Computed values

According to PBEsol, AlN with 6.25% cation-site Si doping compensated by 2.08% cation-site vacancies in the layered-hexagonal (h-BN-type) phase, layers held planar (on a wurtzite-phase (0001) template at +3% epitaxial strain, single quasirandom Al44Si3N48 supercell) (remark: not checked against measurements) has a ΔE relative to the wurtzite film of 176.2 meV per formula unit.

According to LDA, ZnO, layered hexagonal, buckling suppressed by constraint, Be dopant on 25% of cation sites (on a wurtzite-phase (0001) template at +1% epitaxial strain, single quasirandom Zn36Be12O48 supercell) (remark: not checked against measurements) has a ΔE relative to the wurtzite film of 226.2 meV per formula unit.